DFT results

Task: estimate the r²SCAN result for a complex of a S dopant on a C site and a vanadium dopant on a Si site in 4H-carborundum (4H polytype, charge +2, Cs but nearly C3v symmetry).
Answer: interatomic distance d_S–Si from the defect S, averaged over 3 adjacent Si atoms 2.190 Å and net μ_spin 1 μ_B

Q: What does HSE06 at r²SCAN's lattice give for S on N's site in β-Si3N4 (P63/m) (charge +1, C3h symmetry)?
A: The interatomic distance d_S–Si from the defect S, averaged over 3 adjacent Si atoms is 2.097 Å.